First-principles data

| formula | symmetry | theory | result |
|---|---|---|---|
| Na4Y3AsS8 | R-3m | DFT (r2SCAN) | hole mass (in the ab plane) 0.85 m_e; hole mass (along c) 3.4 m_e |
| CaZnAsF | P4/nmm | DFT (r2SCAN) | energy of formation -2.07 eV/atom |